DFT results

| Formula | Case | Theory | Remark | Transition-state energy relative to the separated reactants [eV] | Activation energy from the adsorbed state [eV] | ΔETS, inhibited minus uninhibited surface, each at its best site [eV] | ΔE, separated reactants → adsorbed products [eV] |
|---|---|---|---|---|---|---|---|
| clean (110) surface of tungsten | reaction HfCp2Cl2 → C10H9Cl2Hf* + H* (by C-H scission; HfCp2Cl2 = dichlorobis(cyclopentadienyl)hafnium) at a full inhibitor layer of acetylacetone (enol) (bound by Hacac → C5H7O2* + ½ H2; 2.7 per nm²), 1.48 nm² supercell | r2SCAN+rVV10 | not checked against measurements | 2.34 | 2.88 | 4.67 | 1.59 |